Q: What does rev-vdW-DF2 give for a single B-for-Ti substitution 3.1 Å under the mixed Si–Ti termination of TiSi(210) (lattice constants b < c < a, B shifts off the site in the relaxed structure) (remark: metastable, as the impurity lies lower away from the site)?
A: The height of B above the clean surface's top atoms is -3.46 Å, the displacement of B from the lattice site is 1.04 Å, the distance from B to the nearest Si is 1.96 Å, the distance from B to the nearest Ti is 2.35 Å, the Bader charge of B is -1.46 e and the largest displacement of a host atom is 1.05 Å.

Task: estimate the rev-vdW-DF2 result for subsurface B_i in Cu(110) (most stable subsurface site within 2.15 Å of the surface, 1.8 B per nm²) (remark: a host atom moved far off its site).
Answer: height of B above the clean surface's top atoms -0.48 Å, distance from B to the nearest Cu 1.97 Å and Bader charge of B -0.16 e